DFT results

PBEsol run on Mg2InAl3O8 in R-3m, #166, -4.5% biaxial strain in the (10-10) plane, other dimensions held finished: energy relative to the unstrained cell = 63.57 meV/atom, mean in-plane stress, positive in tension = -23.71 GPa